Compound; Symmetry; Theory; Reflectance (450 nm) [%]; Reflectance (550 nm) [%]; Reflectance (633 nm) [%]; Reflectance (650 nm) [%]
Pd6GaBi; P4/mmm; r2SCAN; 66; 67; 67; 66
Fe2CoSn; F-43m; r2SCAN; 50; 59; 61; 60
Y6BiSe3S2; C2/m; r2SCAN; 23; 27; 47; 51
Hf4NbPd3; P4/mmm; r2SCAN; 42; 56; 65; 67
BaIr4Bi12; Im-3; r2SCAN+rVV10; 59; 59; 59; 58
GaSnSe; R-3m; r2SCAN+rVV10; 30; 34; 32; 30
Rh4GeSb3; Pm; r2SCAN; 46; 52; 52; 52
SrLaPt2In4; Amm2; r2SCAN; 55; 54; 51; 51